First-principles data

Y3MnAl3Pb2 (P-62m) | MACE-MPA-0 (machine-learned potential) | formation energy -0.39 eV per atom
TaSi7C8 (P3m1) | PET-OMat-S (machine-learned potential) | bulk modulus 204 GPa
Li2MgSiS4 (I-4), +2% biaxial strain in the (001) plane | DFT-HSE06 (remark: doubtful) | hole mass (harmonic mean over directions) 1.209 m_e
SrPdBr6 (R-3) | DFT-PBEsol (remark: doubtful) | static dielectric constant 11.2
Be3CdHg3S7 (R3m), +0.5% uniaxial strain along [0001] | DFT-r2SCAN | hole mass (harmonic mean over directions) 0.360 m_e | energy relative to the unstrained cell 0.198 meV/atom | uniaxial stress, positive in tension 0.644 GPa
Ta5AgIn4 (P4/mmm), at 16 GPa | DFT-r2SCAN | refractive index at 193 nm 2.135
C7H5ClO2 (P21) | HSE06+D3 | density 1.611 g/cm³ | mean distance to the nearest neighbour 1.173 Å | lattice constant a 3.904 Å | lattice constant b 6.072 Å | lattice constant c 13.62 Å | β of the conventional cell 88.81 °
Nb7Pt (I4/mmm) | vdW-DF3-opt1 | volume 17.2 Å³ per atom